Simulation summary

Task: estimate the DFT-HSE06 result for As-site Pb (PbAs) (8-fold site) in ordered TaAs₁.₅P₀.₅ (C2/m) (sublattice concentration 1/18).
Answer: substitution energy 2.59 eV

Q: What does r2SCAN+rVV10 give for Se-site Te (TeSe) (site 1 of 4) in GeBi₄Se₇ (P3̄m1) (sublattice concentration 1/21)?
A: The substitution energy is 0.60 eV.

Q: What does SOGGA give for Pd-site Pt (PtPd) (site 1 of 3) in Ca₆Pd₅ (C2/m) (sublattice concentration 1/15)?
A: The substitution energy is -0.50 eV.

Task: estimate the SCAN+rVV10 result for Au-site Pt (PtAu) in MnPd₉Au₂ (P4/mmm) (sublattice concentration 1/8) (remark: doubtful: it includes the strain energy of another functional's geometry).
Answer: substitution energy 0.26 eV

Task: estimate the r2SCAN+rVV10 result for Pb-site Na (NaPb) (6-fold site) in tetragonal trilead tetraoxide (sublattice concentration 1/12).
Answer: substitution energy 2.76 eV

Task: estimate the r2SCAN+D3(BJ)-ATM result for Al-site Ge (GeAl) in MgInAlSe₄ (I4̄) (sublattice concentration 1/8).
Answer: substitution energy 2.84 eV

Q: What does optB88-vdW give for Li substituting for Hg in HgAt2 (P42/nmc) (1 in 8) (remark: doubtful: it includes the strain energy of another functional's geometry)?
A: The substitution energy is -1.28 eV.

Task: estimate the MACE-MPA-0 (machine-learned potential) result for Ga-site Sn (SnGa) in Ba₃Ga₂Si₄ (C2/m) (sublattice concentration 1/6).
Answer: substitution energy 0.36 eV

Task: estimate the SOGGA result for Ta-site Pb (PbTa) in TaW₇ (P4/mmm) (sublattice concentration 1/4) (remark: doubtful: it includes the strain energy of another functional's geometry).
Answer: substitution energy 3.67 eV

Task: estimate the DFT-HSE06 result for Ge-site Sb (SbGe) in Sc₃GeTe₂ (C2/c) (sublattice concentration 1/6) (remark: doubtful: it includes the strain energy of another functional's geometry).
Answer: substitution energy -0.13 eV

Task: estimate the r2SCAN+rVV10 result for Zr-site Bi (BiZr) in ZrWMo₂S₈ (P3m1) (sublattice concentration 1/4).
Answer: substitution energy 5.79 eV

Q: What does DFT-PBEsol give for Sn-site As (AsSn) in TaSn₂ (P3₂12) (sublattice concentration 1/18)?
A: The substitution energy is -0.08 eV.